Computed values

- monoclinic zirconium(IV) oxide, silicon–titanium defect pair (Si(Zr)–Ti(Zr)), charge 0: r2SCAN (remark: such values missed their lab check, which had only other elements) Zr 3d binding energy shift relative to defect-free bulk in the initial-state approximation (single atom 3.2 Å from the defect centre) 0.17 eV, Zr 3d binding energy shift relative to defect-free bulk in the initial-state approximation (single atom 4.3 Å from the defect centre) 0.05 eV